* C2 Pd1 Sc1 (P4/nmm), cell parameters taken from ScAgC2: DFT (PBE) electronic density of states near the Fermi level (within about 0.2 eV) 0.419 states/eV per atom
* MnP-type NiSi (Pnma), +3% shear strain between [010] and [100]: r2SCAN+rVV10 electronic density of states near the Fermi level (within about 0.2 eV) 0.250 states/eV per atom
* Si2 Y1 (P6/mmm): DFT (PBE) electronic density of states near the Fermi level (within about 0.2 eV) 0.599 states/eV per atom, mean Fermi velocity ⟨vF⟩ 6.781 10⁵ m/s
* AlB2-type ZrB2: BLYP electronic density of states near the Fermi level (within about 0.2 eV) 0.099 states/eV per atom